When HfSi-on-HfSi(210) thermal ALD (Si-terminated surface, b < c < a) with HfBr$_4$ in the first half-cycle and SiH$_3$N(CH$_3$)$_2$ in the second (doses: 10 Pa for 2 s then 100 Pa for 10 s, with 5 s purges) is calculated with a mean-field microkinetic model on rev-vdW-DF2 (worse than guessing on published processes) (remark: this model missed its lab check; saturation is unsure, as dense layers rebuild the surface; no growth of HfSi, with solid SiC favoured; that may be false, as this functional puts deposition too far uphill), the net growth per cycle (GPC) of Hf at 100 °C is 0.00 atoms/nm², the net growth per cycle (GPC) of Si at 100 °C is 0.00 atoms/nm², the net growth per cycle (GPC) of Hf at 400 °C is 0.00 atoms/nm² and the net growth per cycle (GPC) of Si at 400 °C is 0.00 atoms/nm².